First-principles data

Sr$_{2}$OsH$_{6}$ (#225) by r2SCAN+rVV10 -> E$_{f}$ -0.7 eV/atom
Na2CdSn (P63/mmc) by DFT (r2SCAN) -> E$_{f}$ -0.3 eV/atom
RbMgSb (#194) by r2SCAN+rVV10 -> E$_{f}$ -0.6 eV/atom
yavapaiite-type BaGe(PO$_{4}$)$_{2}$ by DFT (r2SCAN) -> E$_{f}$ -2.6 eV/atom